Task: estimate the HISS result for Au incorporated on the Ga sublattice in GaAs (total magnetization (μB): 3 for q = +1, 2 for q = 0) (remark: the spin is unsure; this method missed its lab check).
Answer: (+/0) level relative to the valence band maximum 0.03 eV and (+/0) level's depth below the conduction band minimum 1.69 eV

Q: What does harmonic transition-state theory on rev-vdW-DF2 give for the reaction Hf(CH3)Cp2* → HfCp2* + CH3* on Hf/N-terminated HfN(100) (remark: this method missed its lab check on barriers; the saddle has no imaginary mode on a rigid slab)?
A: The log10(k$_f$/s⁻¹) at 200 °C is 8.0, the log10(k$_f$/s⁻¹) at 300 °C is 8.9, the log10(k$_f$/s⁻¹) at 400 °C is 9.5 and the log10 of the reverse reaction rate per site in s⁻¹ at unit coverages and 300 °C is 5.7.

Q: What does transition-state theory with Eckart tunneling on CCSD(T)//ωB97X-D3(BJ) give for the homogeneous gas-phase protolytic reaction between Sn(CH$_3$)F$_3$ and HF producing SnF$_4$ and CH$_4$ (remark: the same calculation in ωB97M-V missed its lab check on rates; its basis overbinds saddles with such heavy atoms, so the barrier is probably too low)?
A: The log10 of the high-pressure-limit rate constant (cm³ molecule⁻¹ s⁻¹) at 100 °C is -31.2, the log10 of the high-pressure-limit rate constant (cm³ molecule⁻¹ s⁻¹) at 200 °C is -27.5, the log10 of the high-pressure-limit rate constant (cm³ molecule⁻¹ s⁻¹) at 300 °C is -25.0 and the log10 of the high-pressure-limit rate constant (cm³ molecule⁻¹ s⁻¹) at 400 °C is -23.2.

Task: estimate the r2SCAN on HSE06 geometries result for F on O's site next to N on O's site in HfSiO4 (I41/amd) (charge +1, spin 1/2, about Cs symmetry, nucleus: O with 1 Si at 1.62 Å and 2 Hf at 2.12 to 2.27 Å, 2.85 Å from the atom with the most spin, mean of 2 alike) (remark: in a test radical the isotropic part was over 25% off the all-electron value).
Answer: isotropic part of the ¹⁷O hyperfine tensor -2.46 MHz and ¹⁷O anisotropic hfi parameter (A∥ − a)/2 -2.86 MHz

Task: estimate the BEEF-vdW on rescaled rev-vdW-DF2 geometries result for outward migration of N at the Si-terminated (011) surface of MnP-type RhSi (axes b < a < c, weakest-bound atom of a 5.1 N atoms/nm² adlayer (4 per cell), rest left on the surface, from its most stable site within 2.15 Å below the surface to its most stable surface site) (remark: not checked against measurements; the saddle leads to a state with another adatom moved).
Answer: overall activation energy (no ZPE) 1.04 eV

Task: estimate the DD-PBE0 on HSE06 geometries result for Te incorporated on the P sublattice complexed with H in an interstitial position in GaP (charge +1, spin 1/2, about Cs symmetry, nucleus: P with 1 H at 1.50 Å and 4 Ga at 2.36 to 2.62 Å, 2.62 Å from the atom with the most spin) (remark: this charge is never the stable one).
Answer: Voronoi atomic spin population ρ 0.092 electrons

Q: What does r2SCAN on HSE06 geometries give for Cl incorporated on the O sublattice complexed with Mg incorporated on the Ga sublattice in monoclinic Ga$_2$O$_3$ (q = +1, S = 1/2, O site (3 Ga neighbors, d$_{avg}$ = 1.91 Å) and Ga site (6 O neighbors, d$_{avg}$ = 2.00 Å), point group ~C1)?
A: The total spin population on the Cl atoms is 0.00 electrons, the total spin population on the Ga atoms is -0.02 electrons, the total spin population on the Mg atoms is 0.00 electrons and the total spin population on the O atoms is 1.02 electrons.

Task: estimate the RPBE on r2SCAN geometries result for an added Bi atom in a-Ni$_{50}$Ta$_{50}$ (relaxed from the largest voids, site-averaged) (remark: the same calculation in r2SCAN missed its lab check; a learned potential made the glass; single hops understate the barrier to diffusion).
Answer: lowest single-hop migration barrier 1.48 eV